Simulation summary

* YTiN in P4/nmm, no. 129: r2SCAN calculated band gap 0.0 eV
* Y2MgPdO5 in P42/mmc, no. 131: r2SCAN calculated band gap 1.0 eV
* Sr7LaGe2V6O24 in R-3m: PBEsol calculated band gap 0.0 eV
* CrSeS in C2/m, no. 12: HSE06 calculated band gap 0.0 eV